First-principles data

At the r2SCAN level, La3Cu2Sn7 [No. 65] shows an energy of formation of -0.56 eV/atom. At the r2SCAN+rVV10 level, Pb(BF4)Cl [No. 31] shows an energy of formation of -2.70 eV/atom. According to HSE06, BeAl2S4 [No. 121] has an energy of formation of -1.21 eV/atom. At the HSE06 level, Li2HfN2 [No. 164] shows an energy of formation of -1.25 eV/atom. According to r2SCAN, ilmenite cadmium metatitanate [No. 148] has an energy of formation of -2.55 eV/atom. As measured, it has a formation enthalpy of -1186.6 kJ/mol, or -2.4597 eV/atom (hexagonal, 298 K). At the r2SCAN level, elpasolite Rb2KGaF6 shows an energy of formation of -3.07 eV/atom. According to r2SCAN, ScHfSbO6 [P312] has an energy of formation of -2.85 eV/atom. According to r2SCAN, Sr2FePdO6 [No. 148] has an energy of formation of -1.92 eV/atom. At the r2SCANh level, BaAuO2 [No. 12] shows an energy of formation of -1.61 eV/atom. At the r2SCAN+rVV10 level, Ag2SnTeSe2 [Cmc21] shows an energy of formation of -0.20 eV/atom. At the r2SCAN level, TaV2W2Si10 [I4/mmm] shows an energy of formation of -0.36 eV/atom. At the r2SCAN level, MoRu2 [No. 12] shows an energy of formation of 0.01 eV/atom. According to HSE06, zinc orthosilicate (Zn2SiO4) [No. 148] has an energy of formation of -2.18 eV/atom. In experiments on Zn2SiO4 (R-3), the formation enthalpy is -1636.7 kJ/mol (298 K). According to r2SCAN, FeNiSb [No. 216] has an energy of formation of -0.06 eV/atom. At the optB86b-vdW level, KSbO3 [R-3] shows an energy of formation of -1.73 eV/atom. According to r2SCAN+rVV10, Heusler Ni2TaAl has an energy of formation of -0.47 eV/atom.